Simulation summary

Formula; Symmetry; Functional; Density [g/cm3]; Mean NN distance [Å]; Lattice parameter along the a axis [Å]; Cell length c [Å]; ⟨d⟩ from the Bi site to its 4 NNs [Å]
Ga3AlAs2Bi2; P3m1; PBE; 5.893; 2.575; 4.293; 14.19; 2.726